Calculated properties

We ran r2SCAN on orthorhombic La$_{2}$Cu$_{4}$As$_{3}$P in Amm2 and found that its ρ$_{calc}$ is 7.152 g/cc, its nearest-neighbor distance averaged over all atoms is 2.540 Å, its cell length a is 5.665 Å, its lattice parameter b is 5.659 Å, its unit-cell edge length c is 11.41 Å and its mean separation ⟨d⟩ between phosphorus and its 4 closest neighbors is 2.330 Å.

When the (10-10) surface of Ti3Ni3Ge2Si in P-62m (21.3 Å film) is calculated with PBEsol, the calculated bandgap is 0.00 eV.

We ran rev-vdW-DF2 on monoclinic Si$_{2}$GeSb$_{3}$Te$_{9}$ in Cm and found that its E$_{form}$ is -0.03 eV per atom.

We ran LDA on a (001)-oriented surface of tetragonal YRh$_{2}$Zn$_{4}$ in P4$_{2}$/mnm (10.3-Å-thick slab) and found that its near-Fermi-level density of states (DOS, window half-width ≈ 0.2 eV) is 0.442 states/eV per atom.